HSE06 hybrid DFT gives orthorhombic Cd4S3Se (Pmn21, No. 31) a volume per atom of 26 Å³ per atom.
GGA-PBEsol predicts that orthorhombic intermetallic La3Cu (Imm2, No. 44) has a volume per atom of 28 Å³ per atom.